{"formula": "AgAuTiMg", "sg": "F-43m", "xc": "EAM (force field)", "remark": "without LO-TO splitting", "top optical phonon [cm-1]": 287}
{"formula": "Ga3CoTi2", "sg": "P63/mmc", "xc": "DFT (PBEsol)", "remark": "without LO-TO splitting", "top optical phonon [cm-1]": 362}
{"formula": "In3Pt2Y2", "sg": "C2/m", "xc": "PET-OMAD-S (machine-learned potential)", "remark": "without LO-TO splitting", "top optical phonon [cm-1]": 171}
{"formula": "Co3FeGe", "sg": "Cmcm", "xc": "DFT (PBEsol)", "remark": "without LO-TO splitting", "top optical phonon [cm-1]": 300}
{"formula": "PtRh8", "sg": "I4/mmm", "xc": "DFT (PBEsol)", "remark": "without LO-TO splitting", "top optical phonon [cm-1]": 233}
{"formula": "Mn3Ge2", "sg": "R-3m", "xc": "PET-OMat-S (machine-learned potential)", "remark": "without LO-TO splitting", "top optical phonon [cm-1]": 302}
{"formula": "Ru4CoAl5", "sg": "P4/mmm", "xc": "MACE-MPA-0 (machine-learned potential)", "remark": "without LO-TO splitting", "top optical phonon [cm-1]": 331}
{"formula": "Zn2IrSr", "sg": "R-3m", "xc": "SevenNet-0 (machine-learned potential)", "remark": "without LO-TO splitting", "top optical phonon [cm-1]": 164}
{"formula": "TiGeTe6", "sg": "C2/m", "xc": "PET-OMat-S+D3(BJ) (machine-learned potential)", "remark": "without LO-TO splitting", "top optical phonon [cm-1]": 294}
{"formula": "ZnFeTa4", "sg": "P4/mcc", "xc": "PET-OMat-S (machine-learned potential)", "remark": "without LO-TO splitting", "top optical phonon [cm-1]": 318}
{"formula": "Al8Ru", "sg": "I4/mmm", "xc": "DFT (PBEsol)", "remark": "without LO-TO splitting", "top optical phonon [cm-1]": 352}
{"formula": "IrRh4", "sg": "R-3m", "xc": "DFT (PBEsol)", "remark": "without LO-TO splitting", "top optical phonon [cm-1]": 243}